DFT results

Cs2Mg2Au2Se3S (Cm) by PBE0 (remark: doubtful: it includes the strain energy of another functional's geometry) => energy of mixing from CsMgAuS2 and CsMgAuSe2 in the Cmme structure 1.255 meV/atom